the gas-phase reaction Fe(iPr-amd)2 + H2O → Fe(OH)(iPr-amd) + HiPr-amd, iPr-amd: N,N'-diisopropylacetamidinato by r2SCAN-D4//PBE0-D3(BJ) (remark: not checked against measurements) => reaction enthalpy at 298 K 41.0 kJ mol⁻¹
gas-phase reaction SiCl3CH2CHCH2 → CH2CHCH2 + SiCl3 by ωB97M-V//PBE0-D3(BJ) (remark: not checked against measurements) => reaction enthalpy at 298 K 328.2 kJ mol⁻¹
gas-phase reaction BCl2(NHEt) → BHCl2 + HN=CHMe by r2SCAN-D4//PBE0-D3(BJ) (remark: not checked against measurements) => reaction enthalpy at 298 K 226.0 kJ mol⁻¹
gas-phase reaction SbH2(NMe2) → SbH3 + MeN=CH2 by ωB97M-V//PBE0-D3(BJ) (remark: not checked against measurements) => reaction enthalpy at 298 K 70.9 kJ mol⁻¹, Gibbs free energy change of the reaction at 298 K and 1 bar 27 kJ mol⁻¹, Gibbs free energy change of the reaction at 500 K and 1 bar -3 kJ mol⁻¹, Gibbs free energy change of the reaction at 700 K and 1 bar -32 kJ mol⁻¹
gas-phase ligand exchange between BCl3 and Si2H6 to form BHCl2 and SiH3SiH2Cl by PW6B95-D3(BJ)//ωB97X-D3(BJ) (remark: not checked against measurements) => enthalpy of reaction at 298 K -12.1 kJ mol⁻¹
gas-phase silylation reaction TiF4 + Si2Cl6 → Ti(SiCl3)F3 + SiCl3F by CCSD(T)//ωB97X-D3(BJ) (remark: not checked against measurements) => enthalpy of reaction at 298 K 44.2 kJ mol⁻¹
gas-phase reaction Al(CH3)2I → Al(CH2)I + CH4 by optB88-vdW//PBE0-D3(BJ) (remark: not checked against measurements) => reaction enthalpy at 298 K 258.4 kJ mol⁻¹
gas-phase reaction Nb(OEt)5 + SiH4 → NbH(OEt)4 + SiH3(OEt) by ωB97M(2)//PBE0-D3(BJ) (remark: not checked against measurements) => reaction enthalpy at 298 K 43.1 kJ mol⁻¹